First-principles data

Task: estimate the ωB97M-V//r2SCAN+rVV10 result for the reaction O-H* + SiMe3(OMe) → O-SiMe3* + MeOH (SiMe3(OMe) = methoxytrimethylsilane) on amorphous SiO₂ with 4.1 OH per 100 Å² of surface (A = 1.45 nm² per cell) (remark: r2SCAN+rVV10 missed its lab check on barriers; one patch of a glass that a learned potential made; the slab has a lower form).
Answer: activation barrier (from the adsorbed state) 1.46 eV and transition-state energy (relative to the separated reactants) 0.37 eV

Task: estimate the r2SCAN+rVV10 result for the reaction MoOF4 → MoOF3* + F* (opening one of the surface's Si-Si bonds) on Si(100) (2×1) reconstructed surface with every dimer atom capped by one H (A = 1.18 nm² per cell) (remark: this method missed its lab check on barriers; a lower path may exist; a spin crossing wasn't calculated; a structure isn't fully relaxed; an electron probably moves on adsorption).
Answer: activation barrier (from the adsorbed state) 1.17 eV